crystal  symmetry  case  functional  remark  migration barrier within the (001) plane [eV]  upper bound on the 3D migration barrier [eV]  solution energy at the highest saddle point, relative to bulk Mg [eV]
Ta4N3  I4/mmm  Mg migration by the interstitial mechanism, vacancy-ordered rock-salt structure  r²SCAN  not checked against measurements; the ideal crystal is unstable in this method  2.47  3.03  10.41